Computed values

rigid-ion Morse (force field) run on Ruddlesden-Popper Ba2ZrO4, +1% uniaxial strain along [100] finished: total energy per atom referenced to zero strain = 1.246 meV atom⁻¹, uniaxial stress (tension positive) = 2.308 GPa
BEEF-vdW run on rock-salt SnTe, +1% uniaxial strain along [110] finished: total energy per atom referenced to zero strain = 0.504 meV atom⁻¹, uniaxial stress (tension positive) = 0.477 GPa
DFT-PBEsol run on Mg4CdZnO6 [P-3m1], -2.4% uniaxial strain along [0001], other dimensions held finished: total energy per atom referenced to zero strain = 6.101 meV atom⁻¹, uniaxial stress (tension positive) = -7.834 GPa
HSE12s run on NbCoGa2 [P4/mmm], -2% uniaxial strain along [100] (remark: doubtful) finished: total energy per atom referenced to zero strain = 3.681 meV atom⁻¹, uniaxial stress (tension positive) = -3.199 GPa
DFT-r2SCAN run on Al6Si5 [R-3c], -0.8% biaxial strain in the (0001) plane finished: total energy per atom referenced to zero strain = 1.330 meV atom⁻¹, mean in-plane stress σ∥ (positive = tensile) = -1.395 GPa
DFT-PBEsol run on PbCdSn2Se4 [P2/m], +0.75% uniaxial strain along [100] finished: total energy per atom referenced to zero strain = 0.223 meV atom⁻¹, uniaxial stress (tension positive) = 0.368 GPa
TM run on InP, +5.4% shear strain between [001] and [110] finished: total energy per atom referenced to zero strain = 9.381 meV atom⁻¹, shear component of the stress tensor = 2.106 GPa
DFT-PBEsol run on MgZn3S3Se [Amm2], -2% biaxial strain in the (001) plane finished: total energy per atom referenced to zero strain = 4.115 meV atom⁻¹, mean in-plane stress σ∥ (positive = tensile) = -1.613 GPa
DFT (LDA) run on GaAlP2 [P-4m2], -1.6% biaxial strain in the (110) plane finished: total energy per atom referenced to zero strain = 4.518 meV atom⁻¹, mean in-plane stress σ∥ (positive = tensile) = -2.306 GPa
DFT (LDA) run on In3AlNP3 [Cm], +5.4% shear strain between [001] and [010] finished: total energy per atom referenced to zero strain = 7.706 meV atom⁻¹, shear component of the stress tensor = 2.230 GPa
PET-OMAD-S (machine-learned potential) run on In4GaAs4Sb [I-4m2], +1.5% biaxial strain in the (001) plane, other dimensions held finished: total energy per atom referenced to zero strain = 4.352 meV atom⁻¹, mean in-plane stress σ∥ (positive = tensile) = 1.572 GPa
EAM (force field) run on TaW3Mo4 [Pmmm], -1.5% biaxial strain in the (100) plane finished: total energy per atom referenced to zero strain = 10.76 meV atom⁻¹, mean in-plane stress σ∥ (positive = tensile) = -7.144 GPa
DFT-PBEsol run on alpha-ZnP2, +1% biaxial strain in the (001) plane finished: total energy per atom referenced to zero strain = 1.663 meV atom⁻¹, mean in-plane stress σ∥ (positive = tensile) = 1.367 GPa
DFT-HSE06 run on Si4GeSn3 [Cmm2], +4.5% biaxial strain in the (001) plane, other dimensions held finished: total energy per atom referenced to zero strain = 46.14 meV atom⁻¹, mean in-plane stress σ∥ (positive = tensile) = 5.842 GPa
MACE-MPA-0 (machine-learned potential) run on Na2SnTeO6 [R3], +2% uniaxial strain along [0001], other dimensions held finished: total energy per atom referenced to zero strain = 1.350 meV atom⁻¹, uniaxial stress (tension positive) = 1.533 GPa
optPBE-vdW run on HgTe [F-43m], +2% uniaxial strain along [111] finished: total energy per atom referenced to zero strain = 1.890 meV atom⁻¹, uniaxial stress (tension positive) = 0.847 GPa
PET-OMat-S (machine-learned potential) run on D019 Fe3Sn, -1% uniaxial strain along [1-100] finished: total energy per atom referenced to zero strain = 0.650 meV atom⁻¹, uniaxial stress (tension positive) = -1.486 GPa
DFT-r2SCAN run on CsCl-type FeSi, +3% biaxial strain in the (001) plane, other dimensions held finished: total energy per atom referenced to zero strain = 34.50 meV atom⁻¹, mean in-plane stress σ∥ (positive = tensile) = 16.95 GPa
PET-OMat-S+D3(BJ) (machine-learned potential) run on rock-salt GaN, -1% biaxial strain in the (111) plane finished: total energy per atom referenced to zero strain = 3.259 meV atom⁻¹, mean in-plane stress σ∥ (positive = tensile) = -5.583 GPa
DFT (LDA) run on palmierite-type Ba3Nb2O8 [R-3m], -3% biaxial strain in the (10-10) plane, other dimensions held finished: total energy per atom referenced to zero strain = 24.57 meV atom⁻¹, mean in-plane stress σ∥ (positive = tensile) = -8.684 GPa
r²SCAN+rVV10 run on ScInSe2 [P63/mmc], -1% biaxial strain in the (0001) plane finished: total energy per atom referenced to zero strain = 1.487 meV atom⁻¹, mean in-plane stress σ∥ (positive = tensile) = -0.977 GPa
DFT-r2SCAN run on L12 TiPd3 [Pm-3m], +3% uniaxial strain along [111], other dimensions held finished: total energy per atom referenced to zero strain = 13.50 meV atom⁻¹, uniaxial stress (tension positive) = 9.374 GPa
MACE-MPA-0+D3(BJ) (machine-learned potential) run on BaPbI [R-3m], +2% uniaxial strain along [11-20] finished: total energy per atom referenced to zero strain = 1.013 meV atom⁻¹, uniaxial stress (tension positive) = 0.383 GPa
DFT-HSE06 run on In7As2Sb5 [R3m], +1.5% uniaxial strain along [11-20], other dimensions held finished: total energy per atom referenced to zero strain = 1.988 meV atom⁻¹, uniaxial stress (tension positive) = 1.257 GPa
r²SCAN-L run on Mg2CdZnO4 [R3m], +3% uniaxial strain along [0001] finished: total energy per atom referenced to zero strain = 7.401 meV atom⁻¹, uniaxial stress (tension positive) = 8.014 GPa
DFT-r2SCAN run on In3Ga2P4Sb [Cm], +2.25% shear strain between [100] and [010] finished: total energy per atom referenced to zero strain = 1.171 meV atom⁻¹, shear component of the stress tensor = 0.664 GPa
MEAM (force field) run on L12 PtNi3, +1% biaxial strain in the (110) plane finished: total energy per atom referenced to zero strain = 2.684 meV atom⁻¹, mean in-plane stress σ∥ (positive = tensile) = 3.561 GPa
PET-OMat-S (machine-learned potential) run on monoclinic Y2O3, +3.38% shear strain between [100] and [010] finished: total energy per atom referenced to zero strain = 4.531 meV atom⁻¹, shear component of the stress tensor = 3.084 GPa
PET-OMAD-S (machine-learned potential) run on orthorhombic ZnSiN2 [Pna21], +1.8% shear strain between [001] and [100] finished: total energy per atom referenced to zero strain = 0.895 meV atom⁻¹, shear component of the stress tensor = 1.562 GPa
PET-MAD-S 1.6 (machine-learned potential) run on PbSi3CGe3 [Pmm2], +3.6% biaxial strain in the (100) plane, other dimensions held finished: total energy per atom referenced to zero strain = 29.85 meV atom⁻¹, mean in-plane stress σ∥ (positive = tensile) = 6.008 GPa
DFT-r2SCAN run on cubic AlN [F-43m], -1% biaxial strain in the (001) plane finished: total energy per atom referenced to zero strain = 2.138 meV atom⁻¹, mean in-plane stress σ∥ (positive = tensile) = -3.149 GPa
r²SCAN+SOC run on Mg2ScPd3 [P4/mmm], +3% uniaxial strain along [110] (remark: doubtful) finished: total energy per atom referenced to zero strain = 5.625 meV atom⁻¹